DFT results

non-crystalline In–Ga–Zn oxide with [In]:[Ga]:[Zn] = 1:3:2, O atom (neighbours Ga at 1.92 Å (which has 4 O), In at 2.17 Å (5 O), In at 2.22 Å (6 O), In at 2.47 Å (6 O)), quenched structure 1, no defects / LAK ΔSCF on r2SCAN geometries (remark: not checked against measurements; a learned potential made the glass) / core-level O 1s binding-energy shift (relative to its element's mean in the defect-free film): -0.01 eV
amorphous SiO2 with 4.1 OH per nm², O atom (in CH3O3S; bonded to S, and to Si of the surface) of the adsorbed product of the step OH* + MeSO3H → O3SMe* + H2O, coverage 0.69 per nm² / HSE06 ΔSCF on r2SCAN+rVV10 geometries (remark: not checked against measurements; one small patch, and a learned potential made the glass; the surface is metastable, as it has a lower form; the product may have lower forms) / core-level O 1s binding-energy shift (relative to O bonded to S in gaseous MeSO3H): 1.07 eV